AgAu4Sn (F-43m) by HSE06 hybrid DFT -> atomic volume 20 A^3/atom
BiNbO4 (Cmc21) by MACE-MPA-0+D3(BJ) (machine-learned potential) -> lowest Γ-point phonon frequency excluding acoustic modes (imaginary reported as negative) -84.41 cm⁻¹
MgRh2NiC (P4/mmm) by DFT-LDA -> formation energy from the elements -0.3 eV atom⁻¹
K2SiP2 (No. 72) by r2SCAN0 -> computed minimum direct band gap 3.425 eV